Task: estimate the r²SCAN result for La<sub>2</sub>Rh<sub>4</sub>Zn<sub>3</sub> (#64).
Answer: ⟨V<sub>Bader</sub>⟩(La) 20.2 Å3, ⟨V<sub>Bader</sub>⟩(Rh) 19.7 Å3 and ⟨V<sub>Bader</sub>⟩(Zn) 13.9 Å3

Q: What does r²SCAN give for SrAu<sub>9</sub>Al<sub>2</sub> (#141)?
A: The ⟨V<sub>Bader</sub>⟩(Sr) is 18.8 Å3, the ⟨V<sub>Bader</sub>⟩(Au) is 21.5 Å3 and the ⟨V<sub>Bader</sub>⟩(Al) is 7.2 Å3.